First-principles data

Mn on the Sc site at the Σ5 (210)[001] symmetric tilt grain boundary of L1_2 Al3Sc, 0.89 solute atoms per nm² by RPBE (remark: not checked against measurements) => segregation energy from the same sort of site in bulk Al3Sc (negative if bound) (most stable site) -0.32 eV